First-principles data

r2SCAN+rVV10 gives an O atom (in ClMoO2; bonded to Mo, and to Si of the surface; one of 2 alike) of reacted MoO2Cl2 (split into ClMoO2 (on Si) and Cl (on Si)) on bare Si(100), with buckled dimers (p(2×2)) (coverage 0.85 per nm²) (remark: other products may be lower) a length of the O–Mo bond of 1.92 Å, a distance from adsorbate O to the bonded surface Si atom of 1.68 Å and a height relative to the topmost heavy atom of the surface before adsorption of 1.3 Å.